Calculations on Fe3AuC2 (P6/mmm) with DFT-PBE yield a largest local magnetic moment (spin contribution) of 1.540 μB.
Calculations on orthorhombic CdS2Se2Zn3 (Cmm2) (biaxial ε∥ = +0.8%, (100) plane) with LAK yield a theoretical minimum direct energy gap of 2.008 eV.